Simulation summary

Calculations on the reaction BN* → B* + N* on Mo(110) with RPBE//rev-vdW-DF2 yield an activation barrier from the adsorbed reactant of 1.31 eV.
Calculations on the splitting of cyclo[CH<sub>2</sub>CH<sub>2</sub>CHCHCH] into cyclopentadiene and atomic hydrogen on ruthenium (0001) (all species adsorbed) with RPBE//rev-vdW-DF2 yield an activation barrier from the adsorbed reactant of 0.40 eV.